With the study of a defect (r²SCAN, against HSE06's band edges), we obtain for hydrogen in an interstitial position in KSbO2 (space group C2/c, monoclinic) a defect's formation energy in mid-gap, under the growth that favours it of 1.14 eV.